Compound; Space group; Theory; Remark; Result
Cu2Al; I4/mmm, No. 139; SOGGA11; -; "density of states N(E) averaged over approximately EF ± 0.2 eV 0.242 states/eV per atom; ⟨vF⟩ 10.39 10⁵ m/s; polycrystalline shear modulus in the Voigt-Reuss-Hill approximation 30.42 GPa; VRH-averaged elastic modulus E 84.44 GPa; elastic stiffness c11 131.4 GPa; elastic stiffness c12 129.8 GPa"
La2CrAlO6; P4/mmm, No. 123; HSE; "not the ground state; doubtful: it includes the strain energy of another functional's geometry"; heat of formation -3.2 eV atom⁻¹